## TiCu<sub>2</sub> (P6/mmm, #191)
DFT-r2SCAN results
volume: 15.3 Å³/atom